Calculated properties

| formula | symmetry | system | method | result |
|---|---|---|---|---|
| AuW7Se16 | Cm | - | r2SCAN+rVV10 | formation energy -0.41 eV per atom |
| (11-1) Ir32PtIn15B32 surface | No. 12 | - | DFT (r2SCAN) | surface energy γ 1.49 J m⁻² |
| CsLu3Cu2Te6 | No. 12 | neutral Cu vacancy (V_Cu) | r2SCAN+rVV10 | vacancy-induced Δμ_tot 0.00 μ_B |
| LiBa2In3 | No. 8 | - | r2SCAN+rVV10 | crystal density 5.39 g cm⁻³; energy relative to competing phases 23 meV per atom; E_coh per atom 2.86 eV per atom; DOS at EF 0.50 per eV per atom |
| Zr5Al2C3 | No. 166 | - | DFT (r2SCAN) | formation energy -0.81 eV per atom |
| Ta2NbAu2 | I4/mmm | (001) surface | RPBE | RPBE-calculated adsorption energy E_ads for CO -0.58 eV |
| YGaSe3 | No. 36 | - | rev-vdW-DF2 | total magnetic moment per atom 0.00 Bohr magnetons per atom |
| Na2Sb3Te6 | C2/m | - | r2SCAN+rVV10 | crystal density 5.47 g cm⁻³; E_coh per atom 2.72 eV per atom; DOS at EF 0.389 per eV per atom |